1. Ti<sub>3</sub>Pt<sub>3</sub>Ge<sub>2</sub>Si [P3m1]: r²SCAN lowest zone-center optical phonon frequency (negative if imaginary) 73.33 1/cm, direction-averaged lattice contribution to the thermal conductivity at 300 K 20.96 W/(m·K), lattice thermal conductivity perpendicular to the c axis at 300 K 21.36 W/(m·K), lattice contribution to the c-axis thermal conductivity at 300 K 20.14 W/(m·K), average lattice thermal conductivity of the isotopically pure crystal at 300 K 21.38 W/(m·K)
2. Ga4AlSb5 [I-4]: PET-OMAD-S (machine-learned potential) lowest zone-center optical phonon frequency (negative if imaginary) 63.99 1/cm, direction-averaged lattice contribution to the thermal conductivity at 300 K 26.24 W/(m·K), lattice thermal conductivity perpendicular to the c axis at 300 K 26.57 W/(m·K), lattice contribution to the c-axis thermal conductivity at 300 K 25.59 W/(m·K), average lattice thermal conductivity of the isotopically pure crystal at 300 K 26.74 W/(m·K)
3. V<sub>2</sub>WNb<sub>2</sub> [R-3m]: GGA-PBEsol lowest zone-center optical phonon frequency (negative if imaginary) 154.8 1/cm, ρ<sub>ab</sub> (phonon-limited, 300 K) 22.87 μΩ cm, phonon resistivity ρ<sub>ph</sub> parallel to c at T = 300 K 21.35 μΩ cm, total EPC strength λ 0.822, mean free path l<sub>e</sub> of conduction electrons at 300 K 3.019 nm
4. Ni<sub>2</sub>B [I4/mcm]: GGA-PBEsol lowest zone-center optical phonon frequency (negative if imaginary) 159.2 1/cm